Computed values

crystal, case, functional, remark, "infrared intensity I⊥ (per cell, field perpendicular to the surface plane) [km/mol]"
(2×1) reconstruction of clean Si(001), "band of the symmetric Si-H stretch of SiH2 bonded to Si (one mode per cell) at the reacting site after the step Si2H6(g) → Si2H5* + H* (at the two atoms of one dimer (bare Si and bare Ge)), computational cell 2.4 nm² in area", rev-vdW-DF2, not checked against measurements; the product may have lower forms, 8.0